Computed values

Cd2SSe in Pmc21, (010) surface, 21.9 Å film
functional: PBEsol+D3(BJ)
ionization energy: 5.7 eV

TlIn₂P₃ in P3m1, (112̄0) facet, 4.2 Å thick film
functional: r²SCAN
ionization energy: 5.5 eV

Al4InGaTe3Se3, sheet
functional: LDA
remark: doubtful: it includes the strain energy of another functional's geometry
formation energy: -0.4 eV per atom

MnTe₂ in Pa3̄, (001) facet, 6.7 Å thick film
functional: GGA-PBE
remark: doubtful
magnetic moment: 1.1 μB per atom

ScGaAlN3 in Imm2, (010) surface, 4.4 Å film
functional: PET-OMat-S (machine-learned potential)
surface energy: 0.9 J/m²

PbTi₂SnO₆ in P4mm, F dopant on an O site (FO) (1-fold site), doped with 16.7% fluorine
functional: HSEsol
calculated gap between filled and empty levels: 1.465 eV
net spin moment of the cell: 0.990 μB
largest spin moment on one atom: 0.892 μB

ordered HfS₁.₅Se₀.₅ in Cm, 2D sheet, 1 ML
functional: LDA
calculated band gap: 0.8 eV

SnCd2F6 in I4/mmm, (100) surface, 5.9 Å film
functional: HSE06@PBE
electron affinity: 3.8 eV

Ca₂CuO₃, (001)-oriented slab, roughly 12 Å in thickness, outermost Ca sites occupied by Sr
functional: PBE+D3(BJ)
remark: doubtful
density of states within about 0.2 eV of the Fermi level: 0.120 states/eV per atom

NbW2MoSe8 in Pmm2, Sb substituting for W (site 2 of 2), 1 in 4
functional: GFN1-xTB (tight binding)
density of states within about 0.4 eV of the Fermi level: 0.443 states/eV per atom

CaBiS₂F in P4/nmm, 2D sheet, 2-layer slab
functional: PBE+D3(BJ)
ionization energy: 4.9 eV

CsNiCl₃ in P6₃/mmc, (112̄0) facet, 14.2 Å thick film
functional: GGA-PBEsol
magnetic moment: 0.4 μB per atom

ordered GeTe₀.₂₅Se₀.₇₅ in R3m
functional: GGA-PBE
electron effective mass: 0.32 electron masses

CuAu-type LiBi, Zn dopant on a Li site (ZnLi), doped with 12.5% zinc
functional: r²SCAN
lattice constant a: 3.342 Å
lattice constant c: 4.270 Å
mean distance from the doped site to its 12 nearest neighbours: 3.221 Å
change in volume per atom: 0.850 %

ordered SnS₀.₅Se₀.₅ in R3̄m, (112̄0) facet, 4.2 Å thick film
functional: HSE06
ionization energy: 5.3 eV

TiO2-II in Pbcn, (100) surface, 9.1 Å film
functional: r²SCAN
electron affinity: 5.4 eV
experiment: TiO2 (phase not stated): electron affinity = 3.9 eV

WVS₃Se in P3m1, As dopant on a Se site (As_Se), 1 in every 4 substituted
functional: r²SCAN+rVV10
density of states within about 0.4 eV of the Fermi level: 0.383 states/eV per atom
spin polarisation near the Fermi level: -25.81 %
net spin moment of the cell: 3.553 μB
largest spin moment on one atom: 0.849 μB

ordered W₀.₅Mo₀.₅Te₂ in C2/m, 2D sheet, 1 ML
functional: HSE06@PBE
electron affinity: 3.3 eV

ScBiSSeTe, 2D sheet
functional: GGA-PBEsol
calculated widest gap near the Fermi level: 0.520 eV
calculated gap between filled and empty levels: 0.520 eV

Al₂S₃ in R3̄c, (101̄1) facet, 7.5 Å thick film
functional: HSEsol
calculated band gap: 3.6 eV
experiment: bulk Al2S3 (wurtzite): band gap = 4.1 eV (298 K)

Cd₃SSeTe in Cm
functional: GGA-PBE
electron effective mass: 0.06 electron masses

CaSb2 in P21/m
functional: GGA-PBEsol
density of states within about 0.2 eV of the Fermi level: 0.339 states/eV per atom

ZrO2 in P42/nmc, (100) surface, 3.6 Å film
functional: GGA-PBE
remark: doubtful: it includes the strain energy of another functional's geometry
surface energy: 1.0 J/m²
experiment: ZrO2 (tetragonal, P42/nmc): mean surface energy = 0.9 J/m² (nanostructure, surface enthalpy, nanocrystalline samples, area from XRD crystallite size, oxide melt solution calorimetry)

MgCdZnTe3 in P3m1, neutral Zn-on-Cd antisite, 24-atom cell
functional: r²SCAN
mean outward shift of the defect site's first shell of neighbours: -0.139 Å
largest shift of a host atom: 0.151 Å

Ga₂B₂Sb₃P in Fmm2
functional: PET-OMat-S (machine-learned potential)
volume: 22 Å³ per atom

SnC₂Si₂ in Cm
functional: r²SCAN
density: 4.590 g/cm³
mean distance to the nearest neighbour: 1.932 Å
lattice constant a: 20.25 Å
lattice constant b: 2.904 Å
lattice constant c: 4.937 Å
β of the conventional cell: 97.55 °

monoclinic Cr₃Te₄, (110) facet, 3.7 Å thick film
functional: SevenNet-0 (machine-learned potential)
surface energy: 0.4 J/m²

HfZrPbSiO₈ in I4̄m2
functional: GGA-PBEsol
electron effective mass: 0.68 electron masses

Mg₂Zn₃CdO₆ in Cm
functional: GGA-PBEsol
bulk modulus: 127 GPa

In₂Ga₄P₃Sb₃ in Pmm2, Zn dopant on a Ga site (ZnGa) (next to 4 Sb), 1 in every 8 substituted
functional: GGA-PBEsol
density of states within about 0.4 eV of the Fermi level: 0.112 states/eV per atom

Nb₃WS₃Se₄Te in Cm
functional: rev-vdW-DF2
formation energy: -0.9 eV per atom

SnGeCr₂Te₆, 2D sheet
functional: GGA-PBE
calculated band gap: 0.2 eV